Simulation summary

formula & system & functional & remark & log10 of the rate constant of molecular desorption in s⁻¹ (150 °C) & log10 of the rate constant of molecular desorption in s⁻¹ (250 °C) \\
\hline
a-SiO$_{2}$ with a surface OH coverage of 4.1 per nm² & pentakis(dimethylamido)tantalum adsorbed on a full inhibitor layer of (dimethylamino)trimethylsilane (bound by SiMe3(NMe2) + H* → SiC3H9* + C2H7N; 2.8 per nm²), less one molecule per cell,, in-plane cell area 1.45 nm² & transition-state theory on ωB97M-V//r2SCAN+rVV10 & not checked against measurements; one patch of a glass that a learned potential made; the slab has a lower form; with estimated vibrations & 11.2 & 12.8 \\